Computed values

We ran PET-OMat-S (machine-learned potential) on Hg2Mg4SeTe5 (space group P3m1) (+0.8% strain applied along the [11-20] axis) and found that its lowest optical phonon at the zone centre (negative if imaginary) is 15.77 cm⁻¹.
When SrPbHf2O6 (space group Imm2) is calculated with PBEsol, the computed smallest direct gap is 3.582 eV.
We ran WC on NbAg4 (space group I4/m) and found that its density of states within about 0.4 eV of the Fermi level is 0.837 states/eV per atom.
When VGeO4 (space group I-4) (-3% [001] uniaxial strain, lateral dimensions fixed) is calculated with HSE06, the computed band gap is 2.71 eV.
We ran LDA on NbCoCuAl (space group F-43m) (remark: without LO-TO splitting) and found that its highest zone-center phonon frequency is 311 cm⁻¹.
We ran MACE-MPA-0 (machine-learned potential) on SrCuNiZn2 (space group Cmcm) (on the lattice of SrNiAuZn2) (remark: without LO-TO splitting) and found that its highest zone-center phonon frequency is 163 cm⁻¹.
We ran r²SCAN on Sr2CuZnO4 (space group P4/mmm) ((001) plane strained biaxially by +1%) and found that its volume is 16.1 Å³ per atom.
When W4Ag (space group I4/mmm) is calculated with PBEsol, the resistivity times mean free path, ρλ (in the basal plane) is 12.00 10⁻¹⁶ Ω m², the resistivity times mean free path, ρλ (along c) is 10.50 10⁻¹⁶ Ω m², the Poisson's ratio (Hill average) is 0.351, the longitudinal speed of sound in a polycrystal is 4.538 km/s, the transverse speed of sound in a polycrystal is 2.171 km/s and the elastic Debye temperature is 288.7 K.